| compound | space group | method | volume [Å^3/atom] |
|---|---|---|---|
| TlMnIO6 | P312 | r2SCAN meta-GGA | 15 |